intermetallic V3Cr (Fm-3m) / DFT (PBEsol) (remark: doubtful) / ΔH_mix from the Im-3m end members V and Cr -35.15 meV atom⁻¹